DFT results

At the r²SCAN level, KNa2BP2 [I4/mmm] shows a ΔE_f of -0.5 eV/atom.

According to r2SCAN+rVV10, PtK2P [No. 63] has a total magnetic moment per atom of 0.1 μB/atom.

According to r²SCAN, InAuLu [No. 187] has a total magnetic moment per atom of 0.0 μB/atom.

According to GGA-PBE, TiMo2C [I4/mmm] has a ΔE_f of -0.4 eV/atom.

According to r²SCAN, HfP [No. 187] has a computed band-gap energy of 0.0 eV.

According to r²SCAN, Dy5S7 [No. 12] has a mean atomic volume of 23 A^3/atom.

According to r2SCAN, from the optical spectrum, Au2Ag [No. 139] (wavelength: 633, thickness: 10) has a Drude plasma frequency of 8.63 eV.

At the r2SCAN+rVV10 level, Zr4Cs3Se8 [No. 6] shows a mass density of 5.27 g/cc, a formation energy ΔE_cp relative to the most competing phases of 18 meV per atom, a cohesive energy of the solid of 4.81 eV/atom and an electronic density of states at the Fermi level N(E_F) of 0.37 per eV per atom.

At the r2SCAN+rVV10 level, GaAcSi [No. 187] shows a mean atomic volume of 24 A^3/atom.

At the r²SCAN level, Pt3SrAs [No. 99] shows a mean atomic volume of 19 A^3/atom.

At the r2SCAN, for the best-conducting or the mean polarisation level, MoI2F6 [No. 65] shows a lowest plasmon resonance energy (max-conductivity or avg. polarization) of 3.66 eV.

According to a learned potential, Reuss's bound at 300 K, on a structure that the potential relaxed and DFT didn't, Al4Mo2Gd [No. 139] has a K_R (300 K, MLIP) of 132.7 GPa.

According to r2SCAN+rVV10, BiF4 [No. 125] has a mean atomic volume of 14 A^3/atom.

At the r²SCAN level, ScLiRb2Cl6 [No. 225] shows a mean atomic volume of 26 A^3/atom.

At the r2SCAN+rVV10 level, Bi(HF2)F4 [P-1] shows a mean atomic volume of 12 A^3/atom.

At the r2SCAN, of the electrons alone level, AuKS [No. 63] shows an optical refractive index of 2.084 and a linear birefringence of 0.525.